r2SCAN+rVV10 predicts that monolayer NbOCl2 in the NbOI2 structure (at +1% biaxial strain, uniform polarization reversal at fixed lattice, s is the path length over all atoms) (remark: not checked against measurements) has an energy relative to the start at s = 0.04 Å of 4.7 meV per 8-atom cell, an energy relative to the start at s = 0.11 Å of 29.0 meV per 8-atom cell, an energy relative to the start at s = 0.17 Å of 45.3 meV per 8-atom cell, an energy relative to the start at s = 0.25 Å of 21.0 meV per 8-atom cell and an energy relative to the start at s = 0.33 Å of 11.8 meV per 8-atom cell.